{"compound": "AgCuHgSnTe4", "space_group": "I-4, #82", "system": "under 2 GPa pressure", "method": "r2SCAN+rVV10+SOC", "computed band gap [eV]": 0.00}
{"compound": "Mg3AuAl3Si2", "space_group": "P-62m", "method": "rSCAN", "computed band gap [eV]": 0.00}
{"compound": "β-PdZn", "space_group": "P4/mmm, #123", "method": "DFT-HSE06", "computed band gap [eV]": 0.00}
{"compound": "strontium bismuth fluoride (SrBiF5)", "space_group": "C2/c, #15", "method": "DD-r2SCANH", "computed band gap [eV]": 7.93}
{"compound": "B4PAs2Sb", "space_group": "Pmm2, #25", "system": "(100) in-plane biaxial strain of +0.5%", "method": "ωB97X", "computed band gap [eV]": 5.92}
{"compound": "TiGeO4", "space_group": "I41/a, #88", "method": "DD-r2SCANH", "computed band gap [eV]": 4.67}
{"compound": "AuPO4 (gold(III) phosphate)", "space_group": "C2/c, #15", "method": "r2SCANh", "computed band gap [eV]": 3.08}
{"compound": "Au2In2Se3S", "space_group": "Pm, #6", "method": "DSH", "computed band gap [eV]": 2.69}
{"compound": "CsTlI2", "space_group": "R3m", "method": "WC", "computed band gap [eV]": 2.89}
{"compound": "Hf4TaNbC6", "space_group": "C2/m", "method": "DFT-PBEsol", "computed band gap [eV]": 0.00}
{"compound": "Na4BaP2", "space_group": "R-3m", "method": "TASK", "computed band gap [eV]": 2.61}
{"compound": "Y2NBi", "space_group": "P4/nmm, #129", "method": "DFT-HSE06", "computed band gap [eV]": 0.00}
{"compound": "Au5Cu4 intermetallic", "space_group": "I4/mmm, #139", "method": "DFT-PBEsol", "computed band gap [eV]": 0.00}
{"compound": "Ti3WAl2 intermetallic", "space_group": "P4/mmm, #123", "method": "r2SCAN+SOC", "computed band gap [eV]": 0.00}
{"compound": "cubic aluminum phosphide", "system": "biaxially strained by +3% in the (111) plane, cell otherwise fixed", "experiment": "unstrained AlP (F-43m): band gap = 2.45 eV (300 K)", "method": "GLLB-SC", "computed band gap [eV]": 2.74}
{"compound": "Sc4Ga5Si3", "space_group": "Cm", "method": "HISS", "computed band gap [eV]": 0.00}